HSE12s gives the (10-10) face of intermetallic Hf2Zr7 [P-62m] (22.4 Å thick layer) a theoretical band gap of 0.0 eV.